Calculated properties

GaAs (gallium arsenide) (F-43m, #216), As substituting for Ga at an intrinsic stacking fault (ISF) on (111), in the q = 0 charge state
functional: r²SCAN (VASP)
QTAIM charge of As in the site adjacent to the fault plane: 0.2 e
d_min(As–As) at the site nearest the fault plane: 2.604 Å
As off-site displacement (site nearest the fault plane): 0.02 Å
arsenic Bader net charge away from the fault (bulk-like site): 0.2 e
minimum As–As separation far from the fault plane: 2.596 Å
off-center displacement of As far from the fault: 0.00 Å